15R-zinc sulfide in R3m | r2SCAN | electron density of states mass: 0.20 m_e | effective density of conduction states at 300 K: 2.2e+18 per cm³ | distance to the next conduction band: 0.94 eV | hole mass: 1.1 m_e | hole density of states mass: 1.8 m_e | effective density of valence states at 300 K: 6.1e+19 per cm³; vs observed: ZnS (phase not stated): hole mass = 0.58 m_e